gas-phase dissociation EtC≡CEt⁺ → CH3CHCCCH2CH3⁺ + H, parent molecule: 3-hexyne | ωB97M-V//ωB97X-D3(BJ) (remark: not checked against measurements) | dissociation energy at 0 K: 1.81 eV
methylated amorphous SiO2 (a model of SiOCH), with 2.8 Si-CH3 and 1.4 OH per nm², inhibitor layer of trimethoxy(phenyl)silane (bound by SiPh(OMe)3 + H* → SiC8H11O2* + CH4O), 1.45 nm² cell | optB88-vdW//r2SCAN+rVV10 (remark: r2SCAN+rVV10 missed its lab check on layers' densities and losses; another form might fill its gaps; one patch of a glass that a learned potential made; the slab may have a lower form; this layer may not form) | saturation coverage θ$_{sat}$ (filled until no sites remain or further molecules gain over 0.5 eV less than the first): 0.7 molecules per nm²
rutile SnO2 in P42/mnm, interstitial O, in its lowest form at each charge | DFT-HSE06 (remark: the supercell may bias an open shell's anisotropy; not checked against measurements) | thermodynamic transition level ε(+2/+1) relative to the valence band maximum at a hydrostatic volumetric strain of -1.5%: 0.367 eV | thermodynamic transition level ε(+2/+1) relative to the valence band maximum at a hydrostatic volumetric strain of +1.5%: 0.337 eV | CTL (+2/+1) referenced to the valence band edge, -2% in-plane biaxial strain on (001): 0.338 eV | CTL (+2/+1) referenced to the valence band edge, +2% in-plane biaxial strain on (001): 0.402 eV | ε(+2/+1) − E$_{VBM}$ for the lowest-energy orientation under [100] uniaxial stress at -1% strain: 0.366 eV | ε(+2/+1) − E$_{VBM}$ for the lowest-energy orientation under [100] uniaxial stress at +1% strain: 0.373 eV
formation of cyclo[CCCH$_2$CHCHCCHCH]* and H* from cyclo[CCCH$_2$CHCHCHCHCH]* on the IrAl(110) facet with Al/Ir termination | rev-vdW-DF2 (remark: not checked against measurements) | surface reaction energy ΔE, each adsorbate in its own cell: 0.26 eV
dissociation of adsorbed CH$_3$N into adsorbed CH$_2$N and H on W(110) | harmonic transition-state theory on RPBE//rev-vdW-DF2 | log10(k$_f$/s⁻¹) at 200 °C: 7.0 | log10(k$_f$/s⁻¹) at 300 °C: 7.9 | log10(k$_f$/s⁻¹) at 400 °C: 8.6 | log10 of the site-normalized backward rate constant in s⁻¹ at unit coverages, 300 °C: 6.6
clean Si(111)-2×2 with adatoms, band of the antisymmetric deformation of SiH3 bonded to Si (2 modes per cell) at the reacting site after the step Si2H6(g) → Si2H5* + H* (at an adatom and the nearest rest atom (bare Si and bare Si)), cell area 1.5 nm² | rev-vdW-DF2 (remark: not checked against measurements; the product may have lower forms) | IR intensity per cell from the dynamic dipole normal to the surface: 39 km/mol
3C-SiC in F-43m, Be on Si's site, in its lowest form at each charge | DD-r2SCAN (remark: the spin is unsure; not checked against measurements) | lowest principal value of the force dipole tensor at defect charge q = 0 (positive when it dilates the crystal): -1.3 eV | intermediate principal elastic dipole component, charge 0 (sign convention: positive = expansive): -0.2 eV | largest principal value of the elastic dipole tensor in charge state 0 (positive for lattice expansion): 2.8 eV
zinc-blende gallium(III) phosphide, oxygen interstitial | r2SCAN with HSE06 band edges (remark: a charge may not be stable; a lower state may be missing) | (0/2-) defect level above the top of the valence band: 2.01 eV | (0/2-) defect level below the bottom of the conduction band: 0.25 eV
reaction InOF(g) + e⁻ → InF(g) + O⁻(g) | ωB97M-V//ωB97X-D3(BJ) (remark: not checked against measurements) | thermochemical reaction threshold ΔE(0 K): 0.41 eV
CH$_3$CH$_2$O on Mo(110) | RPBE//rev-vdW-DF2 (remark: the same calculation in rev-vdW-DF2 missed its lab check) | energy of formation from CH$_4$(g), H$_2$O(g) and H$_2$(g): 0.97 eV
the gas-phase dissociation SnFI3 → SnFI2 + I | ωB97M-V//ωB97X-D3(BJ) (remark: not checked against measurements) | dissociation energy at 0 K: 2.25 eV
Nb,N-codoped polar orthorhombic ZrO$_2$ (Pca2₁) with Nb on 6.25% of cation sites and N on 3.12% of anion sites, zero stress, one Zr$_{30}$Nb$_2$O$_{62}$N$_2$ special quasirandom structure (SQS) | r2SCAN+rVV10 | average clamped static dielectric constant: 26.4 | κ along the long axis a (static, fixed strain): 21.7 | static dielectric constant along b at fixed strain: 28.2 | static dielectric constant parallel to the polarization axis c at constant strain: 29.3
structural model 4 of SiO$_2$ on (001)-oriented Si, Si dangling bond (backed by three Si, a centre of the Pb family) (charge -1; 1.1 Å into the Si from the interface; nearest its centre are Si at 0.0 Å, Si at 2.3 Å and Si at 2.3 Å) in a stack | PBEsol on HSE06 geometries (remark: atoms' shifts narrowly missed their lab check; one small model of the interface) | defect-induced initial-state Si 2p core-level shift for one atom 0.0 Å from the defect center: -1.06 eV | initial-state Si 2p BE shift due to the defect for the atom with the lower of 2 distinct values 2.3 Å from its center: -0.63 eV | defect-induced Si 2p core-level binding energy shift (initial-state approximation, single atom at 2.3 Å from the defect centre, higher-valued of 2 groups there): -0.52 eV | defect-induced initial-state Si 2p core-level shift for one atom 2.4 Å from the defect center: -0.49 eV | defect-induced initial-state O 1s binding-energy shift averaged over 2 atoms 3.3 Å from the defect center: -0.60 eV | defect-induced initial-state O 1s core-level shift for one atom 3.4 Å from the defect center: -0.58 eV
reaction Rh(EtCp)(cod)* + O* → Rh(cyclo[CH2CH2CHCHCH2CHCHCH])(EtCp)* + OH* on Rh(211), cod: 1,5-cyclooctadiene | rev-vdW-DF2 (remark: this method missed its lab check) | reaction barrier referenced to the separately adsorbed reactants: 1.55 eV
gas-phase dissociation Hnacnac⁺ → CH3NC(CH3)CHC(CH3)NH + CH3⁺, parent molecule: N,N'-dimethyl-2,4-pentanediimine (enamine) | ωB97M-V//ωB97X-D3(BJ) (remark: not checked against measurements) | dissociation energy at 0 K: 6.01 eV
monoclinic ZrO2 in P21/c, vacancy of O next to interstitial H, in its lowest form at each charge | DFT-r2SCAN (remark: not checked against measurements) | lowest of the three principal elastic dipole components, charge -1, Fermi level pinned to the VBM (positive = lattice dilation): -4.1 eV | intermediate principal value of the force dipole tensor (elastic dipole, positive for dilation of the crystal) in the -1 charge state, E$_F$ at the valence band top: -0.5 eV | most positive principal value of the elastic dipole tensor for charge state -1, Fermi level pinned at the VBM (positive for an expansive defect): 7.3 eV